amorphous phase of InGaZnO4 (270 K/ps quench), Ga atom (bonded to 5 O at 1.86 to 2.11 Å), melt-quench model no. 5, without defects | LAK on r2SCAN geometries (remark: such values missed their lab check; a learned potential made the glass) | quadrupole coupling C_Q of ⁷¹Ga 24.7 MHz
Ga2O3 in the amorphous phase, Ga atom (neighbours O at 1.89, 1.92, 2.01 and 2.07 Å; H at 1.57 Å; nearest metal Ga at 2.92 Å; 1.57 Å from the defect) at an O vacancy holding one H (charge -1; as H on metal; the missing O was bonded to 3 Ga; nearest metals Ga at 1.7 Å, Ga at 1.9 Å, Ga at 2.2 Å, Ga at 2.7 Å and Ga at 3.2 Å) | r2SCAN (remark: such values missed their lab check; a learned potential made the glass; metals trap two of the electrons, and in HSE06 such forms are almost never as stable as charge +1) | quadrupole coupling C_Q of ⁷¹Ga -26.4 MHz | field-gradient asymmetry η 0.26